DFT results

| formula | space group | case | method | remark | result |
|---|---|---|---|---|---|
| Ga2Al2PSb3 | Cm | (010) surface, 10.5 Å film | hybrid DFT (HSE06) | - | average nearest-neighbor distance 2.501 angstrom; distance between the top and bottom atomic planes of the slab 9.207 angstrom; shortest nearest-neighbor distance 2.326 angstrom |
| tetragonal Ir$_4$ZrMg$_3$ | P4/mmm | neutral point defect V$_{\mathrm{Mg}}$ (site 1 of 3), 32-atom supercell, referenced to the pure elements | MACE-MPA-0 (machine-learned potential) | - | formation energy E$_f$ 3.5 eV |
| monoclinic TlCs$_2$As | P2$_1$/m | (010) facet, slab thickness = 9.9 Å | PBEsol+D3(BJ) | - | EA 1.8 eV |
| tetragonal In$_5$CoSc | P4/mmm | point defect Fe$_{\mathrm{Co}}$, substituted fraction x = 1/4 | DFT (r2SCAN) | doubtful | substitution energy 0.5 eV |
| trigonal Ga$_2$ZnY$_3$ | P$\bar{3}$m1 | - | DFT (PBEsol) | - | lowest zone-center optical phonon frequency (negative if imaginary) 59.16 cm^-1 |
| monoclinic Ru$_2$NaKO$_6$ | C2/c | (001) facet, slab thickness = 6.8 Å | DFT (PBEsol) | not the ground state | E$_{surf}$ 0.4 J/m² |
| WRh3 | Pmmn | - | hybrid DFT (HSE06) | doubtful: it includes the strain energy of another functional's geometry | E$_f$ -0.3 eV atom⁻¹ |
| Ta3TiC4 | R-3m | (11-20) surface, 6.2 Å film | HISS | - | N(E) within ~0.2 eV of E$_F$ 0.329 states/eV per atom |
| tetragonal Ga$_2$AuPd$_2$ | P4/mbm | - | DFT (LDA) | doubtful: it includes the strain energy of another functional's geometry | E$_f$ -0.5 eV atom⁻¹ |
| wattersite Hg$_5$CrO$_6$ | - | point defect Ga$_{\mathrm{Hg}}$ (site 1 of 3), substituted fraction x = 1/10 | DFT (r2SCAN) | - | substitution energy -3.1 eV |
| tetragonal Ni$_3$Pd$_4$TiGe$_4$ | P$\bar{4}$2m | (001) facet, slab thickness = 12.8 Å | HISS | - | calculated E$_g$ 0.0 eV |
| LiNbO3-type magnesium titanate | R3c | (11$\bar{2}$0) facet, slab thickness = 10.1 Å | DFT (PBEsol) | - | IP 7.0 eV |
| orthorhombic perovskite NbSrO$_3$ | - | (100) facet, slab thickness = 8.5 Å | DFT (PBEsol) | - | work function φ 2.9 eV |
| Ag2Al2SSe3 | C2 | (100) surface, 10.8 Å film | GW (G₀W₀@r2SCAN) | - | calculated E$_g$ (direct) 3.605 eV |
| cubic CoLaSrH$_6$ | F$\bar{4}$3m | - | rMS-RPBEl | doubtful: it includes the strain energy of another functional's geometry | E$_f$ -0.4 eV atom⁻¹ |
| Pd7Ni5 | - | (100) film, about 11 Å thick, with Au for the outermost Ni | DFT (r2SCAN) | - | N(E) within ~0.2 eV of E$_F$ 0.759 states/eV per atom; electron spin polarization in an energy window around E$_F$ -52.57 %; largest single-site spin moment (m$_{max}$) 1.148 μ_B |